Calculated properties

Task: estimate the r²SCAN+rVV10 result for C28H24Co2N6O12 in P-1.
Answer: energy above the convex hull 178 meV/atom, cohesive energy per atom 5.18 eV/atom and calculated density 1.86 g/cm3

Q: What does r2SCAN give for CsS2O4 in P21/c?
A: The hole eff. mass (c direction) is 3.9 m0 and the hole effective mass along b is 20 m0.

Task: estimate the r2SCAN result for NbMoC in Fdd2.
Answer: unsigned quadrupole coupling constant (QCC) of Mo 3.17 MHz, highest ν_NQR(Mo) 0.899 MHz, EFG Vzz (C) -0.58 ×10²¹ V/m² and η of the EFG at C 0.32

Q: What does r2SCAN give for Sc2Cu3Ga4 in Cmce?
A: The shortest Cu–Ga bond length is 2.43 Å and the shortest Sc–Cu bond length is 2.86 Å.

Q: What does r2SCAN give for Zr2ON2 in P1?
A: The Zr 4d PDOS per atom integrated over occupied states is 1.9, the normalized first moment of the occupied Zr 4d projected density of states about the VBM is -3.04 eV, the O 2p PDOS per atom integrated over occupied states is 4.9, the normalized first moment of the occupied O 2p projected density of states about the VBM is -3.79 eV, the N 2p PDOS per atom integrated over occupied states is 4.2 and the normalized first moment of the occupied N 2p projected density of states about the VBM is -1.95 eV.

Task: estimate the r2SCAN result for ZrFe4Au in F-43m.
Answer: Fermi-level DOS projected onto Zr 4d orbitals (per eV per Zr atom) 0.47, Fermi-level DOS projected onto Fe 3d orbitals (per eV per Fe atom) 0.26 and Fermi-level DOS projected onto Au 5d orbitals (per eV per Au atom) 0.054

Task: estimate the r²SCAN+U result for CsAgFeF6 in Pnma.
Answer: F 2p PDOS per atom integrated over occupied states 5.7 and normalized first moment of the occupied F 2p projected density of states about the VBM -2.89 eV

Task: estimate the r2SCAN result for TaGaAl2 in I4/mmm.
Answer: nearest-neighbour spacing d(Al–Al) 2.70 Å and shortest Ta–Ga bond length 2.70 Å

Task: estimate the r²SCAN+U result for NaLiMoCl6 in P-31c.
Answer: V/N 23.7 Å3/atom

Q: What does HSE06 give for KCr3O5 in C2/m?
A: The computed Eg (direct) is 4.19 eV.

Q: What does r2SCAN give for Ca2Cu4GeAs3 in P-4m2 (remark: metallic, and in good metals electrons carry most of the heat)?
A: The ratio of bulk modulus to shear modulus is 2.70, the speed of longitudinal sound waves is 4.67 km/s, the speed of sound (transverse waves) is 2.32 km/s, the Debye sound velocity vD is 2.61 km/s, the θD is 299 K and the minimum lattice thermal conductivity is 0.77 W/m-K.

Task: estimate the r2SCAN result for Ti2Fe3Sb2 in R3m.
Answer: computed Eg 0.00 eV

Q: What does r²SCAN+U give for Ca3LaMn4O12 in Pm?
A: The worst-axis resistivity scaling figure of merit ρ0 × λ is 45.1 ×10⁻¹⁶ Ω m² and the spin polarisation of the current is 100 %.

Q: What does r²SCAN+rVV10 give for La4Sb2N in I4/mmm?
A: The L* value is 63, the a* (CIELAB colour) is -3, the CIELAB yellow-blue coordinate b* is 1 and the metric chroma C*ab is 3.

Task: estimate the r²SCAN+rVV10 result for In4BiTe2 in I41/amd.
Answer: g(EF) 0.43 per eV per atom

Q: What does r2SCAN give for ScPaMoO6 in P-31c?
A: The V/N is 12.8 Å3/atom.

Q: What does r2SCAN give for Zr6O in Pnma?
A: The worst-axis resistivity scaling figure of merit ρ0 × λ is 29.5 ×10⁻¹⁶ Ω m².

Q: What does r²SCAN+rVV10 shifted to the HSE06 gap give for RbInS2 in I4/mcm?
A: The refractive index extrapolated to infinite wavelength is 2.16, the high-frequency relative permittivity is 4.65, the n at 589 nm is 2.25, the optical anisotropy Δn in the long-wavelength limit is 0.177, the birefringence (λ = 589 nm) is 0.197 and the constringence is 16.

Q: What does r2SCAN give for Sc6AsS5 in C2/m?
A: The unscreened Drude ħω_p is 5.30 eV, the smallest eigenvalue of the unscreened plasma frequency tensor is 5.16 eV, the lowest plasmon energy is 2.34 eV, the extent of the optically clear region above the plasmon energy is 0.00 eV, the plasmonic figure of merit −ε′/ε″ at 633 nm is 1.3 and the solar energy absorption of an opaque layer is 37 %.

Task: estimate the r2SCAN result for Sr3CuSb2O9 in C2/m.
Answer: abs(m_spin) on Cu (SOC) 0.69 μ_B

Q: What does r²SCAN with spin–orbit coupling give for C24H18N4O6PdS2 in P-1?
A: The valence-band spin splitting is 0.00 meV, the α (VB spin splitting) is 0.00 eV Å, the energy separation of the spin-split conduction bands is 0.00 meV and the SOC-induced spin-splitting parameter α (conduction band) is 0.00 eV Å.

Task: estimate the HSE06 result for C7H13Cl3HgN2 in Cc.
Answer: computed Eg (direct) 4.48 eV, computed Eg (with SOC) 4.48 eV and computed SOC-corrected minimum direct gap 4.50 eV

Task: estimate the r2SCAN result for Sc3Ga3Al in C2/m.
Answer: relative change in magnetic moment per unit volumetric strain, (dM/M)/(dV/V) 0.73 and bulk modulus 86.3 GPa

Task: estimate the r²SCAN+rVV10 result for CoTeSe2 in P21/m.
Answer: magnetization M 0.00 μB/atom